vdW-DF3-opt1 gives orthorhombic La2Fe2CoPtB4 (C222) (ε_[001] = -1.5%, uniaxial) a calculated VBM–CBM gap of 0.00 eV.
WC predicts that trigonal InAlPSb (P3m1) has a calculated VBM–CBM gap of 0.00 eV.
r²SCAN predicts that orthorhombic Ag4Pt3 (Imm2) has a calculated VBM–CBM gap of 0.00 eV.
PBEsol predicts that tetragonal Al2Co5Ni (I4/mmm) has a calculated VBM–CBM gap of 0.00 eV.
PBEsol gives cubic cesium lead fluoride (Pm-3m) a calculated VBM–CBM gap of 2.60 eV.
PBEsol+DMFT predicts that trigonal NbSnPtS6 (P3m1) has a calculated VBM–CBM gap of 0.00 eV.
r2SCANh predicts that orthorhombic LiCuAlGaSe4 (Ama2) has a calculated VBM–CBM gap of 1.51 eV.
HISS+SOC predicts that tetragonal Pt6GaGe (I-42m) has a calculated VBM–CBM gap of 0.00 eV.
evGW0@r2SCAN predicts that Pb2H2Cl4 (P21/c) has a calculated VBM–CBM gap of 2.21 eV.
HSE06 predicts that orthorhombic Sn2Si4C3Ge3 (Pmm2) (+2% (010) biaxial strain) has a calculated VBM–CBM gap of 0.47 eV.
HSEsol gives trigonal LuCuHgAs2 (P3m1) a calculated VBM–CBM gap of 0.22 eV.
DD-r2SCANH predicts that θ-alumina (C2/m) (under +1.12% shear between [100] and [010]) has a calculated VBM–CBM gap of 8.45 eV. Measurements on unstrained Al2O3 (θ, C2/m) find a band gap of 7.4 eV.
PBEsol+U gives hexagonal Ba2CuAgSb2 (P-6m2) (ε_[11-20] = +1%, uniaxial) a calculated VBM–CBM gap of 0.00 eV.
PBE0 gives orthorhombic Al2AsSb (Aem2) (constrained to the Ga2AsSb lattice) a calculated VBM–CBM gap of 2.29 eV.
vdW-DF predicts that orthorhombic IrCuC4 (Cmmm) (constrained to the IrCuO4 lattice) has a calculated VBM–CBM gap of 0.00 eV.
HSE06 gives orthorhombic CsUAuSe3 (Cmcm) (remark: doubtful) a calculated VBM–CBM gap of 1.79 eV.